Computed values

At the optB88-vdW on rev-vdW-DF2 geometries level, an ordered monolayer of the alcohol C8H18O (R-OH → RO* + H*, R = octyl, H* on a surface anion) on bare (10-10)-oriented GaN surface (2.43 molecules/nm², 2 per cell) (remark: this kind of calculation missed its lab check; such changes were mostly too negative) shows a change in work function on coating (the step in the vacuum level, with no band bending) of -0.28 eV. At the r2SCAN+rVV10 on rev-vdW-DF2 geometries level, an ordered monolayer of the carboxylic acid C7H6O2 (R-COOH → RCOO* + H*, R = phenyl, H* on a surface anion) on bare GeO2(110) in the rutile structure (3.74 molecules/nm², 2 per cell) (remark: this kind of calculation missed its lab check; sensitive to the slab's thickness; such changes were mostly too negative) shows a change in work function on coating (the step in the vacuum level, with no band bending) of -2.89 eV.